First-principles data

Compound	Space group	Theory	Cell volume per atom [Å³/atom]
Sr$_2$GeS$_3$	C2/c	HSE06	26